DFT results

Q: What does DFT (r2SCAN) give for tetragonal scheelite BiVO<sub>4</sub> (I4<sub>1</sub>/a) (-2% [001] uniaxial strain)?
A: The direction-averaged hole mass m<sub>h</sub> (harmonic mean) is 1.115 m₀, the E<sub>strain</sub> is 2.070 meV per atom and the axial stress under uniaxial loading (tensile positive) is -2.624 GPa.

Q: What does TASK give for Lu<sub>2</sub>ZnPtO<sub>6</sub> (C2/m)?
A: The direction-averaged hole mass m<sub>h</sub> (harmonic mean) is 1.610 m₀.

Q: What does rSCAN give for CoRh3As4S4 (R3)?
A: The direction-averaged hole mass m<sub>h</sub> (harmonic mean) is 0.441 m₀.

Q: What does DFT (PBEsol) give for AuInGeSe<sub>2</sub>S<sub>2</sub> (C2) (remark: doubtful)?
A: The direction-averaged hole mass m<sub>h</sub> (harmonic mean) is 0.196 m₀.

Q: What does r²SCAN+D3(BJ) give for Hf<sub>2</sub>Ti<sub>2</sub>SnS<sub>10</sub> (C2/m) ((100) biaxial strain, ε = +0.8%)?
A: The direction-averaged hole mass m<sub>h</sub> (harmonic mean) is 0.740 m₀, the E<sub>strain</sub> is 0.732 meV per atom and the mean in-plane stress σ<sub>∥</sub> (positive = tensile) is 0.792 GPa.

Task: estimate the DFT (PBEsol) result for Mg<sub>2</sub>Pb<sub>3</sub>S<sub>3</sub>Se<sub>2</sub> (Imm2) ((001) biaxial strain, ε = +2%).
Answer: direction-averaged hole mass m<sub>h</sub> (harmonic mean) 0.273 m₀, E<sub>strain</sub> 6.263 meV per atom and mean in-plane stress σ<sub>∥</sub> (positive = tensile) 2.101 GPa

Task: estimate the r²SCAN+rVV10 result for ordered Zr<sub>0.5</sub>Ti<sub>0.5</sub>O<sub>2</sub> (P-42<sub>1</sub>m) (+1% [001] uniaxial strain).
Answer: direction-averaged hole mass m<sub>h</sub> (harmonic mean) 2.110 m₀, E<sub>strain</sub> 1.330 meV per atom and axial stress under uniaxial loading (tensile positive) 3.802 GPa

Q: What does DFT (r2SCAN) give for Zn<sub>4</sub>O<sub>3</sub>S (I-42m) (+1.6% [110] uniaxial strain)?
A: The direction-averaged hole mass m<sub>h</sub> (harmonic mean) is 0.474 m₀, the E<sub>strain</sub> is 1.212 meV per atom and the axial stress under uniaxial loading (tensile positive) is 1.793 GPa.

Q: What does DFT (PBEsol) give for Lu<sub>3</sub>In<sub>3</sub>Se<sub>2</sub>S<sub>4</sub> (P1)?
A: The direction-averaged hole mass m<sub>h</sub> (harmonic mean) is 0.336 m₀, the modulus of rigidity (Hill average) is 19.23 GPa, the E<sub>VRH</sub> is 48.17 GPa, the Poisson's ratio (Voigt–Reuss–Hill average) is 0.253 and the polycrystalline P-wave velocity is 2.988 km s⁻¹.

Q: What does r²SCAN+D3(BJ) give for C2N4O4Se3 (C2/c)?
A: The direction-averaged hole mass m<sub>h</sub> (harmonic mean) is 3.991 m₀.

Task: estimate the DFT (LDA) result for GaSeTe (P1).
Answer: direction-averaged hole mass m<sub>h</sub> (harmonic mean) 0.234 m₀

Q: What does DFT (LDA) give for BaPtO3 (P6_322)?
A: The direction-averaged hole mass m<sub>h</sub> (harmonic mean) is 1.921 m₀.